DFT results

With r2SCAN meta-GGA, we obtain for thortveitite-type Cu2As2O7 (remark: has imaginary modes) a largest phonon frequency in the Brillouin zone of 1021 1/cm.